Computed values

Q: What does rev-vdW-DF2//r2SCAN+rVV10 give for the reaction O-H* + Si2H6 → O-SiH2(SiH3)* + H2 on amorphous Si$_{2}$N$_{2}$O slab bearing NH$_{2}$ (1.7 nm⁻²), OH (3.4 nm⁻²) and NH (3.4 nm⁻²) (1.18 nm² periodic slab model) (remark: r2SCAN+rVV10 missed its lab check on barriers; its edge-sharing tetrahedra may be unusually reactive; one patch of a glass that a learned potential made; the slab has a lower form)?
A: The activation energy from the adsorbed state is 1.38 eV and the E$_{TS}$ relative to the separated reactants is 0.96 eV.

Q: What does optB88-vdW//rev-vdW-DF2 give for SiF adlayer on the Mo(110) surface (periodic surface cell of 1.12 square nanometres) (remark: at best metastable in rev-vdW-DF2)?
A: The mean formation energy per adsorbate at 14.3 per nm², referenced to HF(g), SiH$_{4}$(g) and H$_{2}$(g) is -1.84 eV.

Task: estimate the r2SCAN+rVV10 result for an N atom (in C8H25MoN4; bonded to 2 C and Mo; one of 3 alike) of reacted Mo(NMe2)4 (turned into C8H25MoN4 (with H from the slab, on O)) on amorphous SiO2 with 4.1 OH per nm² (coverage 0.69 per nm²) (remark: one small patch, and a learned potential made the glass; the surface is metastable, as it has a lower form; other products may be lower).
Answer: N-C bond length (min) 1.45 Å, max. N-C bond distance 1.46 Å, interatomic distance between bonded N and Mo atoms 1.94 Å and height relative to the topmost heavy atom of the surface before adsorption 1.8 Å

Q: What does GGA-PBEsol give for a triangular 10-atom Ru island on the (0001) surface of ruthenium (Ru) (P6$_{3}$/mmc, no. 194) (enclosed by triangular-microfacet (B) steps, one atom high on bulk lattice sites, without reconstruction, 6×6 slab supercell)?
A: The workfunction is 4.67 eV.

Q: What does r2SCAN-D4/SMD//B3LYP-D4 with 12 explicit outer waters give for the binding of C$_{5}$H$_{7}$NO$_{4}$²⁻ to [Cu(H$_{2}$O)$_{4}$]⁺ in water to give [Cu(C$_{5}$H$_{7}$NO$_{4}$)(H$_{2}$O)]⁻ and 3 H$_{2}$O (ligand, in any protonation state: L-glutamate) (remark: the same calculation in ωB97M-V/SMD missed its lab check; the method's mean absolute error on like measurements is 1.9 log units)?
A: The log10 of the complex formation constant at 25 °C is 9.8.

Task: estimate the GGA-PBEsol result for rutile-structured TiO$_{2}$ ((101) film strained 25% of the way to the lattice of MoO2, space group P1, the ideal rutile cell's axes) (remark: not checked against measurements; its symmetry isn't settled).
Answer: a 4.600 Å, b-axis lattice constant 4.656 Å, unit cell parameter c 2.933 Å, unit-cell volume per formula unit (V/Z) 31.41 Å³ and maximum deviation from 90° of the angles between lattice vectors 0.7 °

Task: estimate the r2SCAN+rVV10 result for monoclinic P21/c HfO$_{2}$ doped with 25% Zr on the cation sites (cell and ions relaxed to zero stress, single Hf$_{24}$Zr$_{8}$O$_{64}$ SQS cell).
Answer: ECN of Zr 6.7, mean bond distance of Zr to its bonded neighbours 2.139 Å, ECN of Hf 6.7, mean bond distance of Hf to its bonded neighbours 2.127 Å, ECN of O 3.4 and mean bond distance of O to its bonded neighbours 2.131 Å

Task: estimate the ωB97M-V/SMD//B3LYP-D4 with 12 explicit outer waters result for the aqueous half-reaction [VO2Cl(OH)]⁻ + H2O + e⁻ ⇌ [VOCl(OH)3]²⁻ (remark: the method's mean absolute error on like measurements is 0.19 V).
Answer: E° vs SHE 0.28 V

Task: estimate the one-shot HSE06 on r2SCAN+rVV10 orbitals and geometries result for a free-standing (100)-cut membrane of rutile-structured TiO$_{2}$ (P42/mnm) comprising 6 cationic layers (2×2 cell, with 3 × (O replaced by 2 F) on each face per 54 Å² cell) (remark: not checked against measurements; one-shot gaps come out too wide in this compound; the k-mesh can miss a band edge).
Answer: electron affinity (EA) based on the bulk conduction band edge, averaged over the top and bottom surfaces 5.33 eV

Q: What does r2SCAN+rVV10 give for substitutional defect Br_S in an unsupported 1T-PtS$_{2}$ sheet one monolayer thick (remark: such values missed their lab check)?
A: The (1+/0) defect level above the top of the valence band is 1.04 eV, the (1+/0) defect level below the bottom of the conduction band is 1.02 eV, the (+1/0) transition level referenced to vacuum is -5.64 eV, the (0/1-) defect level above the top of the valence band is 2.05 eV, the (0/1-) defect level below the bottom of the conduction band is 0.01 eV and the (0/-1) transition level referenced to vacuum is -4.63 eV.

Task: estimate the transition-state theory on r2SCAN+rVV10 result for the reaction Si-H* + BCl3 → Si-BCl2* + HCl (ligand exchange on a hydrogen-ended surface) on Si0.5Ge0.5(100)-(2×1), with one H on each dimer atom (1.22 nm² cell) (remark: not checked against measurements; one random arrangement of the alloy).
Answer: log₁₀ of the rate of crossing the barrier from the gas, per free site, in s⁻¹, at p = 1 Torr and T = 100 °C -13.8, log₁₀ of the rate of crossing the barrier from the gas, per free site, in s⁻¹, at p = 1 Torr and T = 200 °C -10.4, log₁₀ of the rate of crossing the barrier from the gas, per free site, in s⁻¹, at p = 1 Torr and T = 300 °C -8.2, log₁₀ of the rate of crossing the barrier from the gas, per free site, in s⁻¹, at p = 1 Torr and T = 400 °C -6.6, log₁₀ of the first-order rate constant for reaction from the adsorbed state, in s⁻¹, at 100 °C -6.3 and log₁₀ of the first-order rate constant for reaction from the adsorbed state, in s⁻¹, at 200 °C -2.3

Q: What does r2SCAN on r2SCAN+rVV10 geometries give for an O atom (bonded to C; O-C 1.17 Å; one of 2 alike) of intact adsorbed tricarbonyl(1,3-cyclohexadiene)ruthenium on bare Cu(111) (coverage 1.14 per nm²) (remark: at best metastable, as a reacted form is lower)?
A: The ground-state Bader charge of O is -1.17 e, the final-state partial charge on O from Bader analysis, including the charge of the core hole is -0.77 e, the Bader electron gain ΔN of the adsorbate in response to core ionization (overestimates the transferred charge) is 0.94 and the range of initial-state O 1s core-level shifts among like atoms (max − min) is 0.06 eV.